Calculated properties

| Compound | Case | Functional | Remark | Result |
|---|---|---|---|---|
| clean rhodium (111) surface | reaction aniline → C6H6N* + H* (by C-H scission), 10 Pa gas pressure, 0.99 nm² cell | transition-state theory on optB88-vdW//r²SCAN+rVV10 | r2SCAN+rVV10 missed its lab check on sticking probabilities; its electronic state is in doubt; r2SCAN+rVV10's magnetism here may be an artefact; with estimated vibrations | log10 of the rate constant from the adsorbed state in s⁻¹ at 250 °C 2.6 |
| clean amorphous InGaZnO4 with adsorbed NO | molecular adsorption, coverage 0.86 nm⁻² | r²SCAN+rVV10 | one small patch, and a learned potential made the glass; a bond of the surface opens | Bader charge on the adsorbate (net, positive for electron loss) -0.60 e; ΔE_vac on adsorption -0.21 eV; unsigned net spin moment of the adsorbate by Hirshfeld population analysis 0.75 μB |